Calculated properties

When an O atom (neighbours In at 2.08 Å (which has 4 O), In at 2.16 Å (4 O), In at 2.31 Å (7 O), In at 2.34 Å (5 O); 2.4 Å from the defect) at an O vacancy (charge +1; the missing O was bonded to 3 In; nearest metals In at 2.0 Å, In at 2.1 Å, In at 2.5 Å, In at 3.4 Å and In at 3.7 Å) in In2O3 (amorphous) is calculated with LAK on r2SCAN geometries (remark: not checked against measurements; a learned potential made the glass; this form is never the stable one in HSE06), the isotropic component of the ¹⁷O hyperfine tensor is -45.6 MHz, the principal ¹⁷O hyperfine coupling constant of smallest magnitude is -33.8 MHz, the ¹⁷O HFC tensor principal value of intermediate magnitude is -34.1 MHz and the principal value of A(¹⁷O) with the largest magnitude is -68.8 MHz.
When interstitial Na in MoSi2 (I4/mmm) is calculated with PBEsol on r2SCAN geometries (remark: not checked against measurements; may not be converged with the cell's size; it pushes an atom of Si off its site), the E_sol(Na) vs. bulk Na is 7.63 eV.
When the gas-phase reaction InH2Cl → InH2 + Cl is calculated with CCSD(T)//PBE0-D3(BJ) (remark: not checked against measurements), the reaction enthalpy for bond cleavage at 298 K is 406.1 kJ mol⁻¹.
When a single Cu adatom on the W_0.75Ta_0.25 top layer of W(110) is calculated with RPBE (remark: not checked against measurements; the added element's arrangement is assumed), the E_a for hopping along the fast-diffusion direction is 0.404 eV.
When Zn on Si's site in β-Si3N4 (P63/m) (charge -1, spin 1/2, about Cs symmetry, nucleus: Si with 4 N at 1.73 to 1.74 Å, 3.33 Å from the atom with the most spin, mean of 2 alike) is calculated with r2SCAN on HSE06 geometries, the integrated spin magnetization in the atom's Voronoi volume is 0.000 electrons.
When the gas-phase proton-transfer reaction SiBr4 + CH3OH → SiBr3OCH3 + HBr is calculated with r2SCAN-D4//ωB97X-D3(BJ) (remark: the same calculation in ωB97M-V missed its lab check on activation energies), the 298 K activation enthalpy for the singlet channel measured from the separated-reactant asymptote is 51.4 kJ mol⁻¹.
We ran rev-vdW-DF2 on NH-covered Ru(0001) (1.02 nm² cell) (remark: a forced packing, past saturation) and found that its work function at a coverage of 16.7 per nm² is 2.35 eV and its average net Bader charge on each adsorbate at 16.7 nm^-2 is -0.58 e.
We ran rev-vdW-DF2 on Ni(tmeda)Cl2* + AlI2* → Ni(tmeda)Cl* + AlClI2* on the Al/Ni-terminated NiAl(110) surface (tmeda: tetramethylethylenediamine) (remark: further bonds break past the saddle) and found that its Ni-Cl bond length in the transition state (breaking bond) is 2.42 Å, its Cl–Al distance in the transition state, forming bond is 3.05 Å, its modulus of the imaginary harmonic frequency of the transition structure on a rigid slab is 51 cm⁻¹, its Bader charge on the adsorbate in the transition state (net) is -0.30 e and its zero-point energy correction to the forward activation energy is -0.01 eV.
We ran ωB97M-V//r2SCAN+rVV10 on MoO2Cl2 adsorbed on a full inhibitor layer of trimethoxy(propyl)silane (bound by Si(nPr)(OMe)3 + H* → SiC5H13O2* + CH4O; 2.3 per nm²) on hydroxylated monoclinic ZrO2(-111), with 4.5 bridging OH per nm² (1.33 nm² cell) (remark: not checked against measurements; includes a rearrangement of the surface) and found that its E_ads of the molecule (negative = bound) is -0.42 eV.
When an O atom (bonded to 2 In, 1 Ga and 1 Zn at 1.96 to 2.10 Å) in amorphous phase of In-Ga-Zn-O with 4:1:1 cation stoichiometry (defect-free, quenched sample 4) is calculated with LAK on r2SCAN geometries (remark: such values missed their lab check; a learned potential made the glass), the ¹⁷O quadrupole coupling constant (C_Q) is -2.08 MHz.
When the reaction O-H* + MoCp2H2 → O-MoH2(C5H5)* + CpH (with that O pulled off the surface; MoCp2H2 = bis(cyclopentadienyl)dihydridomolybdenum) on Cu2O(100) with 5.6 bridging OH per 100 Å² (model for the native oxide on copper) (1.43 nm² cell, gas at 10 Pa) is calculated with transition-state theory on r2SCAN+rVV10 (remark: this method missed its lab check on sticking probabilities; other bonds change too; with estimated vibrations), the log10 of the net rate per site in s⁻¹ at 150 °C, ignoring competing reactions is -10.2, the log10 of the net rate per site in s⁻¹ at 250 °C, ignoring competing reactions is -8.5, the log10 of the net rate per site in s⁻¹ at 350 °C, ignoring competing reactions is -7.3 and the log10 of the net rate per site in s⁻¹ at 450 °C, ignoring competing reactions is -6.4.
We ran r2SCAN+rVV10 on ethanethiol inhibitor adsorbed on uncovered Mo(110) (coverage 0.89 per nm², reacted: split into C2H5S (on Mo) and H (on Mo), 1 S-H bond opened) (remark: this method missed its lab check; other products may be lower) and found that its adsorption energy of the reacted state relative to the gas-phase molecule (negative if exothermic) is -3.67 eV.
When a surface Co atom (bonded to 9 Co, and to Cl of the adsorbate; 0.1 Å above the adsorbate-free surface's top heavy atom; one of 6 alike) beside intact adsorbed MoCl5 on uncovered (0001) face of cobalt (coverage 1.19 per nm²) is calculated with r2SCAN ΔSCF on r2SCAN+rVV10 geometries (remark: its lab check passed, but had no case like this; at best metastable, as a reacted form is lower; about the mean of a spin-split line), the Co 2p3/2 core-level shift with respect to the substrate line is -0.20 eV, the initial-state contribution to the Co 2p3/2 core-level shift relative to the substrate peak is -0.18 eV and the relaxation contribution to the Co 2p3/2 chemical shift with respect to the substrate peak is -0.02 eV.
When gaseous NbH5 (name: niobium pentahydride) is calculated with ωB97M-V//ωB97X-D3(BJ), the weight of H-centered 1s orbitals in the vertical-ionization hole orbital is 57 %, the weight of Nb-centered 4d orbitals in the vertical-ionization hole orbital is 39 % and the rms radius of the hole orbital for vertical ionization is 1.5 Å.
When ideal flat Si-terminated PtSi(001) surface in the MnP-type phase, free of adsorbates (cut with its top layer 0.98 Å above the next (Si) layer, primitive surface cell) is calculated with r²SCAN, the surface interlayer relaxation Δd_12/d_0 (negative for contraction) is -22.1 %.
When the band of the O-C stretch of CH3 bonded to O (mixed with the rock of CH3 bonded to O; the higher in wavenumber of 2 such; one mode per cell) at the reacting site after the step O-H* + Hf(OMe)4 → O-Hf(OMe)3* + MeOH on hydroxylated α-Al2O3(0001) (15.3 bridging OH/nm²) (1.4 nm² cell) is calculated with rev-vdW-DF2 (remark: the product may have lower forms), the avg. bond length (stretching bonds) is 1.396 Å.
We ran RPBE on r2SCAN geometries on the (111) CTB in cubic Ir (Fm-3m, cubic) (under 3% tensile strain along the plane's normal, counting the work against that constant stress) (remark: not checked against measurements) and found that its fault energy per unit area is 149 mJ/m².
We ran rev-vdW-DF2 on CHCCHCO(ads) → CCCHCO(ads) + H(ads) on Si-terminated CoSi2(111) (remark: not checked against measurements) and found that its reaction energy E_rxn, non-interacting separate adsorbates is 0.78 eV.
We ran PBEsol on r2SCAN geometries on Li migration by the vacancy mechanism in TiN (Fm-3m) (on Ti's site, paired with a vacancy of Ti) (remark: not checked against measurements; activation energies built on it missed their lab check) and found that its E_m (3D) is 3.45 eV and its maximum saddle-point energy of the dopant-moving jumps, with the lowest dopant–vacancy pair as zero is 1.76 eV.
We ran HISS + one-dimensional multiphonon theory with HSE06 coupling on Mn on Si's site in 4H-SiC (P63mc) (on the quasi-cubic site of Si, net spin 3 μB at charge 0 and 4 μB at charge -1) (remark: from an extrapolated curve; other routes probably dominate; such values missed their lab check badly, and real capture can be far faster) and found that its electron capture cross section by direct multiphonon emission at 300 K for the defect in charge state 0 is 1.4e-24 cm² and its direct nonradiative multiphonon hole capture cross section at T = 300 K, initial charge state -1 is 8.8e-20 cm².
We ran r2SCAN + Landauer transport on Co substituted for Si at the (011) twin boundary in TiSi2 (C54 structure) (3.53 solute atoms per nm², with a the shortest axis and c the longest) (remark: this method missed its lab check on pure metals' clean boundaries; what a magnetic solute adds depends strongly on the functional; the functionals differ on the solute's moment; may not be converged) and found that its RA of the spin-up channel alone is 3.51 fΩ m² and its spin-resolved specific resistance (spin down) is 3.47 fΩ m².
We ran HSE06 on an O atom (bonded to 1 H at 0.96 Å and 1 Si at 1.64 Å with an angle of 112°; bonded to the added H; 2.0 Å into the amorphous SiO2 from the interface) at interstitial H (charge +1; 2.2 Å into the amorphous SiO2 from the interface) in a stack of monoclinic HfO2(001) on amorphous SiO2 (remark: one small model of the interface; includes a wider rearrangement of the stack) and found that its q_IAO(O) in the ground state is -0.85 e.
We ran LDA on r2SCAN+rVV10 geometries on a free-standing (001) film of 6 cation layers cut from polar orthorhombic (Pca21) Hf0.5Zr0.5O2 (polar axis c, Hf and Zr in alternate planes, 1×2 cell, with 2 × (OH⁻ added on the positive face and H⁺ added on the negative face), doped with 2 La for Hf and 1 O vacancy per 53 Å² cell, dopants in the outermost cation layer at the polarization's positive face) (remark: not checked against measurements; includes a lasting rearrangement of the host) and found that its energy to incorporate lanthanum from hexagonal La2O3 while expelling monoclinic HfO2 is -0.785 eV per La.
We ran r2SCAN+rVV10 on Pca2₁ HfO2 with 12.5% Ta on cation sites and 6.25% N on anion sites (stress-free, one quasi-random Hf28Ta4O60N4 cell, single domain, axis 1 the long one and 3 along the polarization as counted from fluorite) (remark: not checked against measurements) and found that its piezoelectric coefficient d33 is -1.3 pm/V, its piezoelectric coefficient d31 is -3.3 pm/V, its piezoelectric coefficient d32 is -1.9 pm/V, its piezoelectric coefficient d15 is -3.3 pm/V, its piezoelectric coefficient d24 is 7.1 pm/V and its piezoelectric strain coefficient d33,f of a laterally clamped film, along c is -2.84 pm/V.
When gaseous WF4(NH2)⁻ (triplet, anion of: amidotetrafluorotungsten) is calculated with ωB97X-D3(BJ), the maximum Hirshfeld atomic spin population for F is 0.10 and the Hirshfeld ρ_spin(NH2) is 0.05.
When an Ir-on-Hf substitution (Ir_{Hf}) in monoclinic HfO2 (net spin 0 μB at charge -5 and 1 μB at charge -6, in a metastable form at charge -5) is calculated with DD-r2SCAN (remark: the same atoms are lower as another defect; an unsure charge correction), the total mass-weighted distortion ΔQ (-5/-6) is 5.00 amu^½ Å and the maximum ionic displacement between the -5 and -6 charge states is 0.40 Å.
When interstitial Ta in hexagonal La2O3 (P-3m1) (with the pure elements as reservoirs) is calculated with rev-vdW-DF2 with HSE06 band edges (remark: a lower state may be missing; an unsure finite-size correction; not checked against measurements), the E_form (E_F at midgap) is 1.59 eV and the equilibrium charge state for a mid-gap Fermi level is 5 e.
When P on Sn's site in rutile SnO2 (P42/mnm) (charge +1, no free-carrier scattering, 1e20 defects/cm³) is calculated with r2SCAN + T-matrix and Boltzmann transport (remark: this method missed its lab check on dopants that give free carriers; the defect's scattering is probably a little low), the average inverse phonon lifetime due to defects at 1.5 THz is 0.95 ns⁻¹, the average inverse phonon lifetime due to defects at 2 THz is 3.1 ns⁻¹, the average inverse phonon lifetime due to defects at 3 THz is 31 ns⁻¹, the average inverse phonon lifetime due to defects at 4 THz is 67 ns⁻¹, the average inverse phonon lifetime due to defects at 6 THz is 100 ns⁻¹ and the average inverse phonon lifetime due to defects at 8 THz is 120 ns⁻¹.
We ran a collision-limit estimate on ωB97M(2)//PBE0-D3(BJ) with Lindemann falloff on the gas-phase reaction Al(C2H5)2Cl → Al(C2H5)(CH2)Cl + CH3 (remark: not checked against measurements) and found that its log10 of the upper limit to the rate constant in s⁻¹ at 300 °C in 100 Pa of N2 is -12.8.
When the gas-phase ion-pair formation e⁻ + Si(vinyl)4 → Si(vinyl)3⁺ + C2H3⁻ + e⁻ is calculated with r2SCAN-D4//ωB97X-D3(BJ) (remark: not checked against measurements), the thermochemical threshold E_th(0 K) is 9.39 eV.
We ran r²SCAN on an O vacancy with added 2 H near the interface of amorphous SiO2 on amorphous InGaZnO4 (model 2) (5.7 Å into the amorphous SiO2 from interface 1) (remark: one site in one model; a metastable level in HSE06; the passivant doesn't stay bonded at the defect; the same calculation in HSE06 missed its lab check) and found that its E(+2/0) − E_V, with E_V of amorphous InGaZnO4 is 0.39 eV.
When N-doped amorphous Ga-Zn-O (one N_O, Ga:Zn = 1:5) (at an O site originally bonded to Ga at 1.82 Å, Zn at 1.94 Å, Zn at 2.07 Å, Zn at 2.11 Å, Fermi level at the conduction band minimum, against ½N2 and ½O2) is calculated with r²SCAN (remark: a learned potential made the glass; not checked against measurements, and a related check on crystals missed; one site in one model; includes a lasting rearrangement of the glass), the E_f (q = +1) is 5.25 eV and the E_f (q = -1) is 3.94 eV.